First-principles data

* Ca₂Zn₃Al(010) surface [Cm, No. 8], d_slab = 8.9 Å: PBEsol work function φ 3.6 eV
* La₃FeAu(010) surface [C2/m, No. 12], d_slab = 3.8 Å: r2SCAN work function φ 2.3 eV